First-principles data

compound	space group	system	method	result
CsClF₆	R3̄, #148	-1.6% biaxial strain in the (0001) plane	DFT-r2SCAN	lowest q = 0 optical phonon frequency ν_opt (minus sign if imaginary) 67.35 cm^-1; mean high-frequency relative permittivity 2.470; long-wavelength index of refraction (isotropic average) 1.572; optical birefringence (extraordinary minus ordinary) 0.010
ordered CdI₀.₅Cl₁.₅	Cm, #8	-	rVV10	lowest q = 0 optical phonon frequency ν_opt (minus sign if imaginary) 19.05 cm^-1
FePt₂Ni	P4/mmm, #123	+0.5% biaxial strain in the (001) plane	HSE03	lowest q = 0 optical phonon frequency ν_opt (minus sign if imaginary) 105.7 cm^-1
AgNi₂VS₄	P4̄2m, #111	+2.4% uniaxial strain along [110], other dimensions held	MACE-MPA-0 (machine-learned potential)	lowest q = 0 optical phonon frequency ν_opt (minus sign if imaginary) 47.86 cm^-1
AlGeTe	R-3m	-	PET-OMat-S+D3(BJ) (machine-learned potential)	lowest q = 0 optical phonon frequency ν_opt (minus sign if imaginary) 39.67 cm^-1
Ga2AlSb3	I-4m2	+1.2% uniaxial strain along [100]	DFT-r2SCAN	lowest q = 0 optical phonon frequency ν_opt (minus sign if imaginary) 54.31 cm^-1; lattice thermal conductivity (κxx + κyy + κzz)/3 at 300 K 37.38 W/(m·K); in-plane (⊥ c) lattice thermal conductivity at 300 K 39.74 W/(m·K); average lattice thermal conductivity of the isotopically pure crystal at 300 K 38.15 W/(m·K)
Ga₄Al₃As₃Sb₄	R3m, #160	-	DFT-r2SCAN	lowest q = 0 optical phonon frequency ν_opt (minus sign if imaginary) 31.10 cm^-1
KVOBr3Cl	P1	+1.5% biaxial strain in the (001) plane, other dimensions held	DFT-PBEsol	lowest q = 0 optical phonon frequency ν_opt (minus sign if imaginary) 49.59 cm^-1
MgHg₃ZnTe₅	R3m, #160	-	DFT-PBEsol	lowest q = 0 optical phonon frequency ν_opt (minus sign if imaginary) 16.91 cm^-1
Ta₆PdSb	Pm3̄, #200	-	MACE-MPA-0 (machine-learned potential)	lowest q = 0 optical phonon frequency ν_opt (minus sign if imaginary) 80.03 cm^-1
VIr₃	Pm3̄m, #221	at 9 GPa	HSE12+SOC	lowest q = 0 optical phonon frequency ν_opt (minus sign if imaginary) 132.2 cm^-1
MnCoZn4	P4/mmm	-2% uniaxial strain along [100]	PET-OMat-S (machine-learned potential)	lowest q = 0 optical phonon frequency ν_opt (minus sign if imaginary) 70.19 cm^-1